DFT results

Q: What does r²SCAN give for Pt2Fe4NbTa (P4/mmm) (nonmagnetic calculation)?
A: The electronic DOS in a window of about ±0.4 eV centered on the Fermi energy is 1.068 states/eV per atom and the energy difference E − E(FM start) is 413.5 meV per Fe atom.